Formula & Space group & Case & Theory & Remark & Result \\
\hline
V$_7$Sn & I4/mmm & - & LDA & - & density of electronic states g(E) within roughly 0.4 eV on either side of the Fermi level 1.239 states/eV per atom \\
ordered Cs$_{1.5}$Li$_{1.5}$As & R-3m & - & PBEsol & - & calculated widest gap in the density of states around E$_F$ 1.070 eV; calculated E$_{gap}$ (HOMO-LUMO) 1.070 eV \\
hexagonal BaTiO3 & P63/mmc & Ru substituting for Ti (site 1 of 2), 1 in 6 & WC & - & net spin magnetisation per cell 2 μ_B; maximum spin magnetic moment on a single atom 1.280 μ_B \\
NaCu$_3$ZrTeSeS$_2$ & Cm & - & GW (G0W0 from r2SCAN) & - & calculated band-gap energy 2.1 eV \\
Sc3AsTe & P21/m & (010) surface, 5.9 Å film & r2SCAN & - & surface energy γ 1.2 J m-2 \\
Y2Sn3Sb & I41/amd & - & r2SCAN & - & density of electronic states g(E) within roughly 0.4 eV on either side of the Fermi level 0.348 states/eV per atom \\
Hf$_2$ScRu$_4$In & P2/m & - & r2SCAN & - & atomic volume 17 Å^3/atom \\
RbNdS$_2$ & R-3m & - & r2SCAN & - & maximum spin magnetic moment on a single atom 2.700 μ_B \\
LaIrIn$_4$ & Pmma & - & r2SCAN & doubtful: the average over energy may be far from the value at the Fermi level itself, and can even change the other way & density of electronic states g(E) within roughly 0.4 eV on either side of the Fermi level 0.398 states/eV per atom \\
CaZnSi & P6$_3$/mmc & - & r2SCAN & - & lattice parameter a 4.192 Å; unit-cell parameter c 8.299 Å \\
BaH$_2$TeO$_2$F$_4$ & Pmn2$_1$ & (100) facet, 12.3 Å film & PBEsol & - & EA 2.3 eV \\
Sn$_5$Ge$_2$Si$_5$ & P3m1 & P substituting for Si (site 5 of 5), 1 in 15 & r2SCAN & - & energy of substitution 0.5 eV \\